{"compound": "ZrHf2SiO8", "space_group": "P-4m2, no. 115", "system": "at a pressure of 1.5 GPa", "method": "DFT-PBE", "unit cell dimension a [Å]": 3.494, "cell length c [Å]": 10.63, "calculated density [g/cm³]": 7.736, "mean NN distance [Å]": 1.992}
{"compound": "B3NP2", "space_group": "Imm2, no. 44", "system": "under biaxial strain of +3% in the (100) plane", "method": "GW (G0W0@PBE)", "computed energy band gap [eV]": 1.37}
{"compound": "Ni3Co2Si10", "space_group": "I4/mmm, no. 139", "system": "under biaxial strain of -0.75% in the (001) plane", "method": "DFT-PBEsol", "unit cell dimension a [Å]": 3.747, "cell length c [Å]": 26.94, "calculated density [g/cm³]": 5.046, "mean NN distance [Å]": 2.295, "smallest first-neighbour distance of silicon [Å]": 2.285, "maximum first-shell bond length around silicon [Å]": 2.731}
{"compound": "Ga2Te3 (gallium sesquitelluride)", "space_group": "R-3m, no. 166", "measured": "Ga2Te3 (F-43m): formation enthalpy = -193 kJ/mol (298 K, calorimetry)", "method": "DFT (LDA)", "formation energy per atom [eV per atom]": -0.21}
{"compound": "MnTe (manganese monotelluride)", "space_group": "P6_3/mmc, no. 194", "method": "rSCAN", "net magnetization [μB per atom]": 0.00}
{"compound": "V2Ti", "space_group": "Fd-3m, no. 227", "system": "+0.75% strain applied along the [111] axis", "method": "PET-OMat-S (machine-learned potential)", "energy difference ΔE with respect to the unstrained lattice [meV atom⁻¹]": 0.032, "applied uniaxial stress (σ > 0 for tension) [GPa]": 0.016}
{"compound": "SnGeSi4", "space_group": "Cm", "method": "DFT-PBEsol", "average volume per atom [A^3/atom]": 24.4}
{"compound": "Cr2WNbN2", "space_group": "P4mm, no. 99", "method": "DFT-PBEsol", "average volume per atom [A^3/atom]": 10.6}
{"compound": "ZnSnN2", "space_group": "R3m", "system": "+2% biaxial strain in the (0001) plane, other dimensions held", "method": "DFT-PBEsol", "computed energy band gap [eV]": 0.00}
{"compound": "cristobalite-type boron orthophosphate", "system": "under biaxial strain of -1.6% in the (001) plane", "method": "HSE06@PBE", "computed energy band gap [eV]": 9.48}
{"compound": "GaSr3", "space_group": "Fm-3m, no. 225", "method": "DFT-PBEsol", "average volume per atom [A^3/atom]": 36.0}
{"compound": "Co2HfSi2", "space_group": "I4/mmm", "system": "at 16 GPa", "method": "LDA (VWN)", "density of states within about 0.2 eV of the Fermi energy [states/eV per atom]": 0.461}
{"compound": "V2PtP2Br2", "space_group": "C2/m, no. 12", "method": "SevenNet-l3i5 (machine-learned potential)", "remark": "without LO-TO splitting", "highest optical phonon frequency at Γ [cm⁻¹]": 468}
{"compound": "InCu2Au2Sb", "space_group": "I4mm, no. 107", "method": "MACE-MPA-0 (machine-learned potential)", "compression modulus [GPa]": 81}
{"compound": "AlGa2As3", "space_group": "P-4m2, no. 115", "system": "under biaxial strain of +3% in the (110) plane", "method": "GFN1-xTB (tight binding)", "energy difference ΔE with respect to the unstrained lattice [meV atom⁻¹]": 9.520, "avg. in-plane stress (+ = tension) [GPa]": 2.083}
{"compound": "NiCo3Fe4", "space_group": "Pmm2, no. 25", "system": "under biaxial strain of +2% in the (010) plane", "method": "WC", "density of states within about 0.2 eV of the Fermi energy [states/eV per atom]": 1.112, "spin polarisation in the vicinity of the Fermi level [%]": -53.41, "maximum site-projected spin moment [μB]": 2.560}